Calculated properties

1. Fe₇Pd in Pmmm: r2SCAN B0 180 GPa
2. ZrIrCo₄ in F4̄3m, uniaxial [001] strain of +1%: PBEsol magnetic moment 1.0 μB/atom
3. ordered SnSe₀.₅Te₀.₅, 2D form, biaxial in-plane strain ε = +2.4%: HSE12 calculated direct gap Eg,dir 1.243 eV
4. CaAgTeBr in R3̄m: HSE06+D3 atomic volume 30 Å^3/atom